## Hg2Zn6S5Se3 in P3m1
PET-OMat-S (machine-learned potential) results
shear modulus (VRH average): 25.20 GPa
Young's modulus (Voigt–Reuss–Hill average): 66.02 GPa
C11: 89.11 GPa
C12: 42.32 GPa
C13: 36.12 GPa
C33: 115.1 GPa

## Br4 Cs3 Fr1 in #65
DFT (PBEsol) results
shear modulus (VRH average): 5.59 GPa
Young's modulus (Voigt–Reuss–Hill average): 14.60 GPa
Poisson's ratio (Voigt–Reuss–Hill average): 0.306
longitudinal wave velocity of the polycrystalline aggregate: 2.201 km/s
isotropic aggregate VS: 1.163 km/s